Computed values

transition-state theory on rev-vdW-DF2//r²SCAN+rVV10 gives the reaction N-H* + MoO2Cl2 → N-MoO2Cl* + HCl at a full inhibitor layer of CF3C2H4SH (bound by CF3C2H4SH + NH2* → C3H4SF3* + NH3; 3.4 per nm²), less one molecule per cell, on amorphous Si₃N₄ with 4.3 NH₂ and 4.3 NH per 100 Å² of surface (1.16 nm² cell, gas at 10 Pa) (remark: not checked against measurements; a lower path may exist; its edge-sharing tetrahedra may be unusually reactive; one patch of a glass that a learned potential made; the reference layer relaxed to a lower form; the slab has a lower form; with estimated vibrations) a log10(net TOF / s⁻¹) at 250 °C, without competing reactions of -3.6, a log10(net TOF / s⁻¹) at 400 °C, without competing reactions of -3.0 and a log10(net TOF / s⁻¹) at 550 °C, without competing reactions of -2.6.
transition-state theory on optB88-vdW//r²SCAN+rVV10 gives the reaction Mo(C6H6)2 → C12H11Mo* + H* (by C-H scission) at a full inhibitor layer of acetylacetone (enol) (bound by Hacac → C5H7O2* + ½ H2; 3.3 per nm²), less one molecule per cell, on bare Mo(110) (1.54 nm² cell, gas at 10 Pa) (remark: not checked against measurements; a spectator ligand has slipped on or left its metal; a structure isn't fully relaxed; assumes that the H is carried off; from a constrained structure, not a true saddle; with estimated vibrations) a log10(net TOF / s⁻¹) at 150 °C, without competing reactions of -16.8, a log10(net TOF / s⁻¹) at 250 °C, without competing reactions of -13.8 and a log10(net TOF / s⁻¹) at 350 °C, without competing reactions of -11.7.
transition-state theory on optB88-vdW//r²SCAN+rVV10 predicts that the reaction O-H* + MoCl5 → O-MoCl4* + HCl at a full inhibitor layer of butylphosphonic acid (bound by BuPO3H2 + OH* → PC4H10O3* + H2O; 3.3 per nm²) on amorphous HfO₂ surface bearing 6.7 OH groups per nm² (1.19 nm² cell, gas at 10 Pa) (remark: not checked against measurements; a higher saddle may lie on the way; an unconfirmed saddle; one patch of a glass that a learned potential made; the separated products may be too high; with estimated vibrations) has a log10(net TOF / s⁻¹) at 250 °C, without competing reactions of -2.9, a log10(net TOF / s⁻¹) at 400 °C, without competing reactions of -2.5 and a log10(net TOF / s⁻¹) at 550 °C, without competing reactions of -2.1.
transition-state theory on optB88-vdW//r²SCAN+rVV10 gives the reaction Mo(MeCp)(CO)2(NO) → Mo(MeCp)(CO)2(NO)* (between the inhibitors; Mo(MeCp)(CO)2(NO) = dicarbonyl(methylcyclopentadienyl)(nitrosyl)molybdenum) at a full inhibitor layer of bis(dimethylamino)dimethylsilane (bound by SiMe2(NMe2)2 → SiC4H12N* + C2H6N*; 1.1 per nm²) on clean (100) surface of TiN (1.78 nm² cell, gas at 10 Pa) (remark: not checked against measurements; from a constrained structure, not a true saddle; its electronic state is in doubt; the top may be a constrained point on the way into the layer; with estimated vibrations) a log10(net TOF / s⁻¹) at 150 °C, without competing reactions of -0.4, a log10(net TOF / s⁻¹) at 250 °C, without competing reactions of -0.7 and a log10(net TOF / s⁻¹) at 350 °C, without competing reactions of -1.2.